DFT results

We ran PBEsol on Si: the Si(001) surface with 1 N and 1 H added, and 3 Si removed, structure cd6e7d and found that its net change in energy since the start is -1.31 eV.
When SiO2: α-quartz with 1 C and 3 N added, and 2 O removed, structure f84983 is calculated with PBEsol, the net change in energy since the start is -0.11 eV.
When HfO2: monoclinic HfO2 with 1 Ti added, and 1 Hf and 1 O removed, structure 1e9887 is calculated with r2SCAN, the net change in energy since the start is -0.67 eV.
We ran r2SCAN on GaN: GaN with 2 Mg added, and 2 Ga and 1 N removed, in charge state −1, structure 351e4f and found that its net change in energy since the start is -0.59 eV.
We ran PBEsol on AlN: AlN with 1 Sc and 2 H added, and 1 Al removed, in charge state +2, structure b974f4 and found that its net change in energy since the start is -0.04 eV.
When MoS2: monolayer MoS2 with 2 C and 1 O added, and 2 S removed, structure 2b6597 is calculated with r2SCAN, the net change in energy since the start is -1.95 eV.
We ran r2SCAN on WS2: monolayer WS2 with 1 Au, 1 P and 1 W added, and 2 S removed, structure a7f37d and found that its net change in energy since the start is -8.18 eV.
When C: diamond with 1 B and 1 S added, and 4 C removed, structure 5c1f7d is calculated with PBEsol, the net change in energy since the start is -0.96 eV.
We ran PBEsol on SiC: 4H-SiC with 3 H added and 1 Si removed, in charge state +1, structure 216d56 and found that its net change in energy since the start is -9.35 eV.
We ran PBEsol on Al2O3: α-Al2O3 with 1 C, 2 O and 2 H added, and 1 Al removed, in charge state −1, structure 065e8f and found that its net change in energy since the start is -2.77 eV.
We ran PBEsol on GaAs: GaAs with 3 As added, in charge state −1, structure f443df and found that its net change in energy since the start is 0.00 eV.
We ran PBEsol on In2O3: In2O3 with 1 Ga, 1 Sn and 1 H added, and 2 In and 1 O removed, in charge state +2, structure a6b2a3 and found that its net change in energy since the start is -0.04 eV.
We ran r2SCAN on ML hexagonal BN structure no. 356298 (atoms added: 2 C and 1 Si, atoms removed: 1 B and 1 N) and found that its net change in energy since the start is -0.98 eV.
When Ge: the Ge(001) surface with 3 P and 3 H added, structure b61fd8 is calculated with PBEsol, the net change in energy since the start is 0.67 eV.
When Ru: the Ru(0001) surface with 1 C, 1 Ru and 3 H added, structure 95068c is calculated with r2SCAN, the net change in energy since the start is -0.20 eV.
We ran PBEsol on TiN: the TiN(001) surface with 1 Hf, 1 N and 2 H added, structure fde39c and found that its net change in energy since the start is -0.34 eV.